First-principles data

| Formula | Space group | Case | Method | Remark | Result |
|---|---|---|---|---|---|
| 2×1 reconstruction of the Si0.5Ge0.5 (100) surface terminated with one hydrogen per dimerized atom | - | reaction Si-H* + SiH3Me → Si-SiH2Me* + H2 (SiH3Me = methylsilane), supercell area of 1.22 nm² | r2SCAN+rVV10 | this method missed its lab check on barriers; one random arrangement of the alloy; other bonds change too | activation barrier (from the adsorbed state) 2.22 eV; transition-state energy (relative to the separated reactants) 1.97 eV |
| MoP | P-6m2, No. 187 | isolated 3.02 nm thick (0001) slab, 19 atomic layers, P-terminated on both sides, T = 300 K, transport along [1-100] | DFT (r2SCAN) | not checked against measurements | ballistic conductance per width (Fermi level shifted by -0.2 eV) 19.9 G₀/nm; ballistic conductance per width (Fermi level shifted by -0.1 eV) 19.6 G₀/nm; ballistic conductance per width (Fermi level shifted by +0.1 eV) 22.3 G₀/nm; ballistic conductance per width (Fermi level shifted by +0.2 eV) 22.7 G₀/nm |
| cubic Sc2O3 | - | pair made of an O vacancy and a Sc vacancy, most stable configuration of each charge state | DFT (r2SCAN) | not checked against measurements | relaxation volume (charge -1, Fermi level at the valence band top) 5.1 Å³; relaxation volume (charge -1, Fermi level at the conduction band bottom) 3.8 Å³; slope of the formation energy with tensile biaxial strain in the (001) plane (charge -1, Fermi level at the valence band top, minimum over orientations) -88 meV/%; slope of the formation energy with tensile biaxial strain in the (001) plane (charge -1, Fermi level at the valence band top, maximum over orientations) -52 meV/%; slope of the formation energy with tensile strain under uniaxial stress along [110] (charge -1, Fermi level at the valence band top, minimum over orientations) -69 meV/%; slope of the formation energy with tensile strain under uniaxial stress along [110] (charge -1, Fermi level at the valence band top, maximum over orientations) 29 meV/% |
| Ni/Si-terminated NiSi(111) with one Ni atom 0.3 Å below the surface replaced by Pd | - | unit cell with b < a < c | rev-vdW-DF2 | - | height of Pd above the clean surface's top atoms -0.13 Å; displacement of Pd from the lattice site 0.15 Å; distance from Pd to the nearest Si 2.37 Å; distance from Pd to the nearest Ni 2.69 Å; Bader charge of Pd -0.76 e; largest displacement of a host atom 0.19 Å |
| a-InGaZnO (In:Ga:Zn = 2:2:1) | - | Ga atom (bonded to 4 O at 1.83 to 1.92 Å), non-defective cell, melt-quench realization 7 | r2SCAN with semicore states | such values missed their lab check; a learned potential made the glass | quadrupole coupling C_Q of ⁷¹Ga 28.0 MHz |
| slab model of the monoclinic HfO2 (100) surface (P21/c, free-standing, 6 cation layers) | - | uncapped, biaxial strain: +1.5% | r2SCAN+rVV10 | not checked against measurements | in-plane stress along the cell's 5.26 Å edge (of the equally strained bulk crystal, positive if tensile) 6.96 GPa; in-plane stress perpendicular to the cell's 5.26 Å edge (of the equally strained bulk crystal, positive if tensile) 5.48 GPa; in-plane shear stress magnitude along the cell's 5.26 Å edge (of the equally strained bulk crystal) 0.01 GPa; surface stress along the cell's 5.26 Å edge (positive if tensile) -0.07 N/m; surface stress perpendicular to the cell's 5.26 Å edge (positive if tensile) -0.18 N/m; magnitude of the shear surface stress along the cell's 5.26 Å edge 0.00 N/m |
| InGaZnO4 | P2/m | P on O's site, Ga and Zn ordered in rows, charge 0, spin 1/2, on the O site with 2 Ga and 2 Zn at a mean 2.03 Å, about Cs symmetry, nucleus: O with 1 Ga at 1.90 Å and 3 In at 2.18 to 2.24 Å, 3.09 Å from the atom with the most spin, mean of 2 alike | hybrid DFT (HSE06) | this charge is never the stable one | principal ¹⁷O hyperfine value (smallest in size) -8.46 MHz; principal ¹⁷O hyperfine value (middle in size) -8.70 MHz; principal ¹⁷O hyperfine value (largest in size) -19.3 MHz; core-polarization part of the isotropic ¹⁷O hyperfine coupling 2.67 MHz |
| InGaZnO4 (R3m) with Hf on 11.1% of the Ga sites (1.4×10²¹ cm⁻³) | - | crystal with Ga and Zn in separate layers, periodic array of neutral dopants, at the undoped r2SCAN lattice, no spin-orbit coupling | LAK on r2SCAN geometries | the same calculation in HSE06 missed its lab check | computed change in the band gap on doping (between the host-like band edges) 0.107 eV |